With DFT-r2SCAN, we obtain for an O atom (bonded to 1 In, 1 Ga and 1 Zn; 2.98 Å from the defect) at an O vacancy (charge 0; the missing O was bonded to 2 In, 1 Ga and 1 Zn; nearest metals Ga at 1.4 Å, In at 2.0 Å, Zn at 2.5 Å, In at 2.7 Å and Zn at 3.2 Å) in amorphous InGaZnO4 (remark: such values missed their lab check; a learned potential made the glass) a NQCC C_Q for ¹⁷O of 5.52 MHz and an asymmetry ηQ of the quadrupole coupling tensor of 0.54.